{"compound": "tetragonal SnZn12", "space_group": "I4/mmm, tetragonal", "method": "r²SCAN", "Zn 3d PDOS at EF (states/eV/Zn atom)": 0.006, "Sn 5s PDOS at EF (states/eV/Sn atom)": 0.023, "Sn 5p PDOS at EF (states/eV/Sn atom)": 0.20}
{"compound": "CrPd3Pt12", "space_group": "P4/mmm", "method": "r²SCAN", "Cr 3d PDOS at EF (states/eV/Cr atom)": 1.47, "Pd 4d PDOS at EF (states/eV/Pd atom)": 1.70, "Pt 5d PDOS at EF (states/eV/Pt atom)": 1.57}
{"compound": "cubic Ca2CuPd", "space_group": "Fm-3m, cubic", "method": "r²SCAN", "Ca 3d PDOS at EF (states/eV/Ca atom)": 0.56, "Pd 4d PDOS at EF (states/eV/Pd atom)": 0.085, "Cu 3d PDOS at EF (states/eV/Cu atom)": 0.036}
{"compound": "cubic Mn2NiS4", "space_group": "Fd-3m, cubic", "method": "r²SCAN", "Ni 3d PDOS at EF (states/eV/Ni atom)": 0.85, "Mn 3d PDOS at EF (states/eV/Mn atom)": 0.23, "S 3p PDOS at EF (states/eV/S atom)": 0.26}
{"compound": "Ta5Nb", "space_group": "Cmmm", "method": "r²SCAN", "Ta 5d PDOS at EF (states/eV/Ta atom)": 1.09, "Nb 4d PDOS at EF (states/eV/Nb atom)": 1.00}
{"compound": "TiCoGa5", "space_group": "P4/mmm", "method": "r²SCAN", "Ti 3d PDOS at EF (states/eV/Ti atom)": 0.97, "Co 3d PDOS at EF (states/eV/Co atom)": 0.53, "Ga 4s PDOS at EF (states/eV/Ga atom)": 0.033, "Ga 4p PDOS at EF (states/eV/Ga atom)": 0.14}
{"compound": "LaRhIn", "space_group": "P21/m", "method": "r²SCAN", "La 5d PDOS at EF (states/eV/La atom)": 0.58, "La 4f PDOS at EF (states/eV/La atom)": 0.091, "Rh 4d PDOS at EF (states/eV/Rh atom)": 0.40, "In 5s PDOS at EF (states/eV/In atom)": 0.053, "In 5p PDOS at EF (states/eV/In atom)": 0.56}
{"compound": "monoclinic AgBa8Pt2Rh", "space_group": "P2/m, monoclinic", "method": "r²SCAN", "Ba 5d PDOS at EF (states/eV/Ba atom)": 0.33, "Rh 4d PDOS at EF (states/eV/Rh atom)": 0.081, "Pt 5d PDOS at EF (states/eV/Pt atom)": 0.035, "Ag 4d PDOS at EF (states/eV/Ag atom)": 0.007}
{"compound": "ScNiAl", "space_group": "Pnma", "method": "r²SCAN", "Sc 3d PDOS at EF (states/eV/Sc atom)": 0.54, "Ni 3d PDOS at EF (states/eV/Ni atom)": 0.26, "Al 3p PDOS at EF (states/eV/Al atom)": 0.34}
{"compound": "tetragonal RhRuScZr", "space_group": "P4mm, tetragonal", "method": "r²SCAN", "Sc 3d PDOS at EF (states/eV/Sc atom)": 0.24, "Zr 4d PDOS at EF (states/eV/Zr atom)": 0.30, "Ru 4d PDOS at EF (states/eV/Ru atom)": 0.12, "Rh 4d PDOS at EF (states/eV/Rh atom)": 0.32}
{"compound": "monoclinic P3S2SbY6", "space_group": "C2/m, monoclinic", "method": "r²SCAN", "Y 4d PDOS at EF (states/eV/Y atom)": 0.45, "Sb 5s PDOS at EF (states/eV/Sb atom)": 0.002, "Sb 5p PDOS at EF (states/eV/Sb atom)": 0.12, "P 3p PDOS at EF (states/eV/P atom)": 0.069, "S 3p PDOS at EF (states/eV/S atom)": 0.063}
{"compound": "La2YCu2Ga2", "space_group": "R-3m", "method": "r²SCAN", "La 5d PDOS at EF (states/eV/La atom)": 0.90, "La 4f PDOS at EF (states/eV/La atom)": 0.13, "Y 4d PDOS at EF (states/eV/Y atom)": 0.66, "Cu 3d PDOS at EF (states/eV/Cu atom)": 0.090, "Ga 4s PDOS at EF (states/eV/Ga atom)": 0.023, "Ga 4p PDOS at EF (states/eV/Ga atom)": 0.37}
{"compound": "monoclinic Cu2O5Pt", "space_group": "C2/c, monoclinic", "method": "r2SCAN+U", "Cu 3d PDOS at EF (states/eV/Cu atom)": 0.070, "Pt 5d PDOS at EF (states/eV/Pt atom)": 0.24, "O 2p PDOS at EF (states/eV/O atom)": 0.13}
{"compound": "LaPdPtIn2", "space_group": "P4/nmm", "method": "r²SCAN", "La 5d PDOS at EF (states/eV/La atom)": 0.94, "La 4f PDOS at EF (states/eV/La atom)": 0.11, "Pd 4d PDOS at EF (states/eV/Pd atom)": 0.26, "Pt 5d PDOS at EF (states/eV/Pt atom)": 0.25, "In 5s PDOS at EF (states/eV/In atom)": 0.067, "In 5p PDOS at EF (states/eV/In atom)": 0.63}
{"compound": "BaPd4As2", "space_group": "Cmmm", "method": "r²SCAN", "Ba 5d PDOS at EF (states/eV/Ba atom)": 0.35, "Pd 4d PDOS at EF (states/eV/Pd atom)": 0.39, "As 4s PDOS at EF (states/eV/As atom)": 0.039, "As 4p PDOS at EF (states/eV/As atom)": 0.64}
{"compound": "tetragonal Ba2PtSn4Zn3", "space_group": "P-4m2, tetragonal", "method": "r²SCAN", "Ba 5d PDOS at EF (states/eV/Ba atom)": 0.45, "Pt 5d PDOS at EF (states/eV/Pt atom)": 0.39, "Zn 3d PDOS at EF (states/eV/Zn atom)": 0.011, "Sn 5s PDOS at EF (states/eV/Sn atom)": 0.057, "Sn 5p PDOS at EF (states/eV/Sn atom)": 0.49}